DFT results

formula	space group	case	method	remark	result
LaRhGe	I41md	(110) surface plane, 6.1 Å slab	HSE06	-	density of states within about 0.2 eV of the Fermi level 0.477 states/eV per atom
Ag2CdSnTe2SSe	P1	-	TASK	-	hole mass (harmonic mean over directions) 0.291 m_e; median energy of the optical transitions 4.922 eV
ZrS2Br2	C2/m	free-standing 2D crystal, 1-layer	HSE06+D3	-	calculated smallest direct gap 2.593 eV
Ba2TaS2Se2	I4/mmm	(100) surface plane, 7.2 Å slab	HSE06	doubtful: it includes the strain energy of another functional's geometry	surface energy 0.54 J/m²
WReSe4	Pmmn	-	rVV10	-	formation energy -0.25 eV per atom
Sc4RuPd3	P4/mmm	iron dopant on a ruthenium site (FeRu), 1 out of 4	r2SCAN	-	substitution energy 1.75 eV
Co4AlB	I422	-	OFR2	-	magnetic moment 0.82 μB per atom
HfSnS2Te2	Cm	neutral tin monovacancy (VSn) (next to 4 S and 2 Te), pure-element reservoirs, 36-atom supercell	SCAN+rVV10	doubtful: it includes the strain energy of another functional's geometry	formation energy 1.56 eV
Hf3Sc3Au8	Amm2	-	OFR2	doubtful: it includes the strain energy of another functional's geometry	energy of mixing from Sc3Au4 and Hf3Au4 in the I4/mmm structure 17.79 meV/atom
Mg3AuAg2	P4/mmm	(101) surface, 9.3 Å film	r2SCAN	-	surface energy 1.12 J/m²
La3In2	-	(010) thin film, about 7 Å thick, with aluminum in place of the outermost indium	v2-sregTM	-	work function 3.99 eV
CaTiF6	C2/m	(100) surface plane, 8.2 Å slab	SevenNet-l3i5 (machine-learned potential)	-	surface energy 0.28 J/m²